DFT results

[r2SCAN meta-GGA] hexagonal Ta4TiVN6 in P-6, #174: density = 11.57 g/cm³, mean distance to the nearest neighbour = 2.056 Å, lattice constant a = 5.137 Å, lattice constant c = 5.691 Å, mean distance from the Ti site to its 6 nearest neighbours = 2.147 Å
[B3LYP] rhombohedral Ba2OsBiO6 in R-3, #148, +1.5% [1-100] uniaxial strain, lateral dimensions fixed (remark: not the ground state): net moment = 0.30 μB/atom
[r2SCAN meta-GGA] tetragonal Au4Sn in I4/m, #87: energy of formation = 0.00 eV/atom
[HSE06 hybrid DFT] tetragonal TiRuNi2 in P4/mmm, #123: lowest optical phonon at the zone centre (negative if imaginary) = 186.2 cm⁻¹
[HISS] trigonal TlSiS3 in P-31m, #162, +1% biaxial strain parallel to (0001): theoretical smallest direct gap = 1.783 eV
[r2SCANh] InGaPAs in P3m1, +1.6% biaxial strain in the (10-10) plane, other dimensions held: theoretical smallest direct gap = 0.726 eV
[r2SCAN meta-GGA] orthorhombic InGa3Al2P6 in Pmm2, #25 (remark: without LO-TO splitting): top optical phonon = 453 cm-1
[r2SCAN meta-GGA] orthorhombic GaAl2NP2 in Imm2, #44 (remark: without LO-TO splitting): top optical phonon = 709 cm-1
[DFT (PBEsol)] Fr2MnCdBrCl5 in Cm: volume = 30.1 Å³/atom
[HSE06 hybrid DFT] alpha-PbO2, [001]–[100] shear strain: +2.4%: theoretical smallest direct gap = 0.366 eV, energy relative to the unstrained cell = 1.412 meV/atom, shear stress = 1.403 GPa
[DFT (PBEsol)] 3R-CuAlO2, -3% biaxial strain parallel to (11-20): lowest optical phonon at the zone centre (negative if imaginary) = 141.8 cm⁻¹, mean lattice thermal conductivity at 300 K = 66.92 W/(m K), lattice thermal conductivity across the c axis at 300 K = 63.91 W/(m K), lattice thermal conductivity along the c axis at 300 K = 72.95 W/(m K), mean lattice thermal conductivity at 300 K with a single isotope of each element = 68.11 W/(m K); vs experimental value: unstrained CuAlO2 (delafossite, R-3m): thermal conductivity 3.5 W/(m K) (298 K)
[DFT (PBEsol)] tetragonal RbKSe in P4/nmm, #129: bulk modulus = 16 GPa